formula; symmetry; system; functional; remark; result
As2Se3; P-3m1; +0.8% biaxial strain in the (0001) plane; SevenNet-l3i5+D3(BJ) (machine-learned potential); -; frequency of the lowest Γ-point optical mode (negative values denote imaginary frequencies) 36.76 cm⁻¹
KBiF6; P312; -; r2SCAN; doubtful: it relaxed to a cell whose proportions differ from the given one's by over 8%; frequency of the lowest Γ-point optical mode (negative values denote imaginary frequencies) 36.08 cm⁻¹
MgScCu2; Fm-3m; +2% biaxial strain in the (111) plane; HSE06; -; frequency of the lowest Γ-point optical mode (negative values denote imaginary frequencies) 78.48 cm⁻¹
SrGa2H6; R3m; -; HSE06+D3(BJ); -; frequency of the lowest Γ-point optical mode (negative values denote imaginary frequencies) -463.5 cm⁻¹
CaPtN; P42/mmc; +1.5% biaxial strain in the (110) plane; PET-MAD-S 1.6 (machine-learned potential); -; frequency of the lowest Γ-point optical mode (negative values denote imaginary frequencies) 52.04 cm⁻¹
Hg5S3Te2; Imm2; -; Stillinger-Weber (force field); -; frequency of the lowest Γ-point optical mode (negative values denote imaginary frequencies) 35.66 cm⁻¹
SrV2O6; C2/m; +2.4% biaxial strain in the (010) plane, other dimensions held; r2SCAN; -; "frequency of the lowest Γ-point optical mode (negative values denote imaginary frequencies) 74.79 cm⁻¹; mean clamped-ion dielectric constant 4.245; mean long-wavelength refractive index 2.060"
FrAu2CuSe2; C2/m; +1% [010] uniaxial strain; r2SCAN; -; "frequency of the lowest Γ-point optical mode (negative values denote imaginary frequencies) 34.64 cm⁻¹; mean clamped-ion dielectric constant 5.303; mean long-wavelength refractive index 2.303"
GeInSbSe; P3m1; at the lattice parameters of GeGaSbSe; SevenNet-0+D3(BJ) (machine-learned potential); -; frequency of the lowest Γ-point optical mode (negative values denote imaginary frequencies) 38.80 cm⁻¹
Ta2Si; P-3m1; (10-10) in-plane biaxial strain of -2%; PBEsol; -; frequency of the lowest Γ-point optical mode (negative values denote imaginary frequencies) 120.3 cm⁻¹
TlInCd2F4Cl2; I4mm; P = 2 GPa; PBEsol; -; "frequency of the lowest Γ-point optical mode (negative values denote imaginary frequencies) 43.32 cm⁻¹; mean clamped-ion dielectric constant 3.889; mean long-wavelength refractive index 1.972"
Ti6Al3CN2; C2/m; -; PET-OMAD-S (machine-learned potential); -; frequency of the lowest Γ-point optical mode (negative values denote imaginary frequencies) 173.1 cm⁻¹